Simulation summary

Formula, Symmetry, Case, Method, Remark, Result
the reaction CHCHCHCHC* + O* → CHCCHCHC* + OH* on W(110), -, -, harmonic transition-state theory on r2SCAN+rVV10//rev-vdW-DF2, the same calculation in rev-vdW-DF2 missed its lab check on barriers, "log10 k_fwd (s⁻¹ per site, unit coverages) at 200 °C -2.7; log10 k_fwd (s⁻¹ per site, unit coverages) at 300 °C 0.1; log10 k_fwd (s⁻¹ per site, unit coverages) at 400 °C 2.0; log10 of the reverse rate coefficient in s⁻¹ per surface site at 300 °C, for unit coverages of the reacting species 3.4"
"hydroxylated α-Al2O3(0001), with 15.3 bridging OH per nm²", -, "etch step *Al + *OH + HF(g) → *Al-F + H2O(g) (HF turning OH into H2O), 1.37 nm² cell", r2SCAN+rVV10, not checked against measurements; a lower path may exist, intrinsic activation energy (relative to the adsorbed reactant) 2.04 eV; TS energy relative to separated reactants 1.08 eV; backward barrier from the adsorbed product state 2.34 eV
diamond cubic elemental silicon, Fd-3m, "complex of F in an interstitial position and a substitutional Au impurity (F_i–Au_Si), charge state -1, total spin 1/2, point group approx. Cs", r2SCAN on HSE06 geometries, sensitive to the k-mesh, total spin population on the Au atoms 0.15 electrons; total spin population on the F atoms 0.01 electrons; total spin population on the Si atoms 0.83 electrons
"AlCl3 adsorbed on hydroxylated monoclinic HfO2(-111), with 2.3 terminal OH, 2.3 bridging OH and 2.3 H2O per nm²", -, "undissociated, 0.76 molecules/nm²", r2SCAN+rVV10, a bond of the surface opens, surface preparation energy (distortion to the adsorption geometry) 2.45 eV; ΔE_def of the adsorbate 2.48 eV; interaction energy between the distorted adsorbate and distorted surface -7.93 eV; adsorption energy contribution from nonlocal vdW correlation -0.45 eV; change in vibrational zero-point energy (ZPE) due to adsorption 0.04 eV; maximum harmonic frequency of the adsorbate 665 cm-1
Si0.5Ge0.5(100)-(2×1) slab whose dimer atoms each carry one H, -, "F atom (in F4S, which has no bond to the surface; bonded to S; F-S 1.56 Å; one of 2 alike) of reacted SF6 (split into F4S (with no bond to the surface) and 2 × F (on Si)), coverage = 0.82/nm2", r2SCAN on r2SCAN+rVV10 geometries, one random arrangement of the alloy; other products may be lower, net Bader charge of the fluorine atom in the ground state -0.66 e
Pt2Ga, Pmma, "r2SCAN structure, axes b < c < a", r2SCAN + Boltzmann transport with a constant relaxation time, this method missed its lab check on Hall coefficients for a constant mean free path, "ordinary low-field Hall coefficient RH for B ∥ a at 295 K (negative for electrons) -27.6 ×10⁻¹⁰ m³/C; low-field Hall coefficient R0 for H ∥ b at T = 295 K -30.6 ×10⁻¹⁰ m³/C; 295 K low-field ordinary Hall coefficient (B along c, electrons negative, holes positive) 3.85 ×10⁻¹⁰ m³/C; orientation-averaged normal Hall coefficient at 295 K (low field, negative for n-type conduction) -18.1 ×10⁻¹⁰ m³/C"
cleavage of the Si(OH)F-Si backbond by HF2⁻ in water on an edge of the H-capped Si10 cage model of Si(100), -, "microsolvated by 3 extra waters, 1 mol/L etchant, associative route", ωB97M-V/SMD//B3LYP-D4, this method missed its lab check; the change with temperature is unreliable, maximum Gibbs energy rise from the reactants or any minimum to a later transition state at 80 °C 38.2 kJ/mol; log10 of the Eyring rate constant per bond (s⁻¹) at 80 °C and 1 M etchant 7.2
"Pca2₁ HfO2 with 18.8% Sm on cation sites, compensated by vacancies on 4.69% of O sites", -, "zero stress, one Hf26Sm6O61 special quasirandom structure (SQS)", r2SCAN+rVV10, the polar phase is strongly distorted, ECN(Sm) 7.0; average bond length of Sm 2.355 Å; ECN(Hf) 6.5; average bond length of Hf 2.128 Å; ECN(O) 3.3; average bond length of O 2.152 Å